Simulation summary

rev-vdW-DF2 gives NO adsorbed on the (0001) face of ruthenium with an existing adlayer of 1.9 EtCp/nm² (simulation cell of 1.59 nm² in the surface plane) (remark: this method missed its lab check on clean surfaces; the clean surface's cell may differ in width) a shift in adsorption energy vs. the clean surface (positive if weaker) of -0.14 eV.